First-principles data

formula, symmetry, system, functional, remark, formation energy from the elements [eV per atom]
spinel V3O4, -, -, PBEsol, -, -2.04
calcite-type VBO3, R-3c, spins ferromagnetic, AM05, doubtful: it includes the strain energy of another functional's geometry, -2.36
ZrSnTe4, "P3m1, #156", -, r²SCAN, doubtful: it includes the strain energy of another functional's geometry, -0.59
CsAs4F13, I-4, -, PBE, doubtful: it includes the strain energy of another functional's geometry, -2.25